DFT results

r2SCAN+rVV10 with HSE06 band edges run on RuAl (110) bonded to Sr-ended orthorhombic perovskite-structured SrZrO3 (010) finished: Schottky barrier Φn = 1.81 eV
r2SCAN+rVV10 run on Fm-3m LiBr(100) on I-42m Cu2HgGeS4(001) finished: W_sep = 0.420 J/m^2, shortest interatomic distance across the interface = 2.71 angstrom, interface dipole = -0.339 eV
r2SCAN+rVV10 run on rhombohedral La4Ti3O12 (10-14)/cubic ZnSe (100) interface finished: W_sep = 0.897 J/m^2, shortest interatomic distance across the interface = 1.94 angstrom, interface dipole = -1.46 eV
r2SCAN+rVV10 with HSE06 band edges run on cubic SnF3 (110) covered by cubic CsF (100), coincidence cell 3 finished: valence band offset of CsF with respect to SnF3 = -0.900 eV, conduction band offset of CsF with respect to SnF3 = 2.48 eV
r2SCAN run on Ta2Ni3Ge (P63/mmc) finished: G = 120 GPa, Young's modulus of elasticity = 306 GPa
r2SCAN run on RuO2 on BeTe(110) finished: interfacial energy per unit area (γ_int) = -3.97 J/m^2
r2SCAN+rVV10 run on hexagonal Ti2AlC (0001)/hexagonal AlN (0001)B interface, coincidence cell 2 finished: shortest interatomic distance across the interface = 2.32 angstrom, interface dipole = 1.40 eV
r2SCAN run on anatase hafnium oxide finished: crystal density = 8.32 g/cm³, cohesive energy of the solid = 7.78 eV/atom [expt.: HfO2 (monoclinic, P21/c): cohesive energy = 7.6959 eV per atom (0 K); HfO2 (tetragonal, P42/nmc): density = 10.01 g/cm³ (theoretical density)]
r2SCAN+rVV10 with HSE06 band edges run on cubic AgBr (100) covered by cubic CaS (100) finished: valence band offset of CaS with respect to AgBr = -0.445 eV, conduction band offset of CaS with respect to AgBr = 1.01 eV
r2SCAN+rVV10 with HSE06 band edges run on cubic Y2Ti2O7 (100) covered by cubic ScN (100) finished: valence band offset of ScN with respect to Y2Ti2O7 = 2.40 eV, conduction band offset of ScN with respect to Y2Ti2O7 = -1.18 eV
HSE06 run on tetragonal Na3CuTa4O12 (P4_2/nmc) finished: calculated band-gap energy (incl. SOC) = 2.07 eV
HSE06+SOC run on In0.6875Ga0.3125As0.8125P0.1875/In0.4375Al0.5625As0.5625P0.4375 (substrate: InP(001)) finished: valence band offset of In0.6875Ga0.3125As0.8125P0.1875 with respect to In0.4375Al0.5625As0.5625P0.4375 = 0.352 eV, calculated band gap Eg of In0.6875Ga0.3125As0.8125P0.1875 = 0.660 eV
r2SCAN run on Ti3Zn (Pm-3m) finished: E_f = -0.11 eV/atom
r2SCAN+rVV10 run on MAX-phase Zr2InN (0001)/cubic ZnGa2O4 (111) interface finished: shortest interatomic distance across the interface = 2.15 angstrom, interface dipole = 3.11 eV
r2SCAN+rVV10 with HSE06 band edges run on orthorhombic Sr2Ta2O7 (010) covered by tetragonal SnO2 (110), coincidence cell 2 finished: valence band offset of SnO2 with respect to Sr2Ta2O7 = -1.66 eV, conduction band offset of SnO2 with respect to Sr2Ta2O7 = -3.17 eV
r2SCAN+rVV10 run on tetragonal FePd (100)/cubic SrO (100) interface, coincidence cell 2 (remark: this method failed a lab check: work of separation) finished: W_sep = 1.50 J/m^2
r2SCAN+rVV10 run on monoclinic MgV2O6 (10-1)/monoclinic ZnV2O6 (10-1) interface finished: W_sep = 1.54 J/m^2, shortest interatomic distance across the interface = 1.96 angstrom, interface dipole = -0.477 eV
r2SCAN+rVV10 run on In (101) bonded to fluorite-structured ThO2 (111) (remark: this method failed a lab check: a work of adhesion's change between two substrates) finished: W_sep = 0.560 J/m^2, work of adhesion (lesser of the work of separation and twice the metal surface energy) = 0.558 J/m^2, wetting angle = 85.4 deg
r2SCAN+rVV10 run on P6/mmm LaGa2(0001) on Fm-3m Cu(111) finished: W_sep = 2.85 J/m^2, shortest interatomic distance across the interface = 2.54 angstrom, contact potential difference = -0.704 eV
r2SCAN+rVV10 run on I4/mmm La2BiO2(103) on Pm-3m KTaO3(110) (remark: this method failed a lab check: work of separation) finished: W_sep = 1.27 J/m^2
r2SCAN+rVV10 run on β-PbF2 (111)/orthorhombic Ag2BaSnS4 (100) interface finished: W_sep = 0.688 J/m^2, shortest interatomic distance across the interface = 2.53 angstrom, interface dipole = -0.350 eV
r2SCAN+rVV10 run on hexagonal LiO (10-10)/cubic LaP (100) interface finished: W_sep = 0.422 J/m^2, shortest interatomic distance across the interface = 2.62 angstrom, interface dipole = -1.51 eV
r2SCAN+rVV10 run on hexagonal Ti (0001)/hexagonal InGaO3 (0001) interface (remark: this method failed a lab check: work of separation) finished: W_sep = 4.49 J/m^2
r2SCAN+rVV10 with HSE06 band edges run on cubic CaO (100) covered by cubic CaF2 (111) finished: valence band offset of CaF2 with respect to CaO = -3.83 eV, conduction band offset of CaF2 with respect to CaO = 0.352 eV